First-principles data

Crystal, Space group, Functional, Computed energy gap [eV]
Ti6V6CrCu2, #69, r2SCAN+rVV10, 0.00